First-principles data

We ran LDA on HfO2 + 6.25 at.% Ag (cation basis), orthorhombic Pbca, antipolar, with 4.69% of O sites empty to balance the dopant charge (stress-free, one quasi-random Hf30Ag2O61 cell) (remark: not checked against measurements) and found that its ΔE vs. Pca2_1 is -12.3 meV per formula unit.
We ran r²SCAN+rVV10 on the antipolar Pbca phase of ZrO2 with Al and W substituted on 6.25% and 3.12% of the cation sites, respectively (stress-free, one quasi-random Zr29Al2WO64 cell) (remark: not checked against measurements) and found that its ΔE vs. Pca2_1 is 5.6 meV per formula unit.
When Hf0.5Zr0.5O2 + 6.25 at.% Li (cation basis), orthorhombic Pbca, antipolar, with 4.69% of O sites empty to balance the dopant charge (stress-free, one quasi-random Hf15Zr15Li2O61 cell) is calculated with GGA-PBEsol (remark: not checked against measurements; the polar phase is strongly distorted), the ΔE vs. Pca2_1 is -5.3 meV per formula unit.
We ran GGA-PBEsol on Ti-doped tetragonal Hf0.25Zr0.75O2 (P42/nmc) with 6.25% of the cation sites substituted (stress-free, one quasi-random Zr23Hf7Ti2O64 cell) (remark: the same calculation in r2SCAN+rVV10 missed its lab check) and found that its ΔE vs. Pca2_1 is 29.5 meV per formula unit.
We ran HSE06 on r²SCAN+rVV10 geometries on Hf0.5Zr0.5O2 + 6.25 at.% Pr (cation basis), orthorhombic Pbca, antipolar, with 1.56% of O sites empty to balance the dopant charge (stress-free, one quasi-random Hf15Zr15Pr2O63 cell) (remark: not checked against measurements) and found that its ΔE vs. Pca2_1 is -4.3 meV per formula unit.
We ran GGA-PBEsol on yttrium and hydrogen co-doped monoclinic ZrO2 (P21/c) with cation-site and anion-site dopant fractions of 6.25% and 3.12% respectively (stress-free, one quasi-random Zr30Y2O62H2 cell) (remark: not checked against measurements) and found that its ΔE vs. Pca2_1 is -45.6 meV per formula unit.
When Hf0.5Zr0.5O2, tetragonal, S.G. P42/nmc, cation sites 12.5% Y and 6.25% W (stress-free, one quasi-random Hf13Zr13Y4W2O64 cell) is calculated with GGA-PBEsol (remark: the same calculation in r2SCAN+rVV10 missed its lab check; the tetragonal cell is distorted, and is tetragonal only on average), the ΔE vs. Pca2_1 is -8.4 meV per formula unit.
We ran r²SCAN+rVV10 on Hf0.5Zr0.5O2 with the monoclinic P21/c structure and dual cation substitution by Ge (6.25%) and Ce (6.25%) (stress-free, one quasi-random Hf14Zr14Ge2Ce2O64 cell) (remark: not checked against measurements) and found that its ΔE vs. Pca2_1 is -21.2 meV per formula unit.